DFT results

Compound & System & Method & D$_{calc}$ [g/cc] & Average distance from each atom to its closest neighbor [Å] & Shortest Si–X distance (X in the first shell) [Å] & avg. transverse strain ε$_{T}$ [%] & experimental value \\
\hline
B20 nickel monosilicide & +3% uniaxial strain along [110] & PBE & 6.215 & 2.361 & 2.353 & -1.234 & unstrained NiSi (Pnma): density 5.93 g/cm³ \\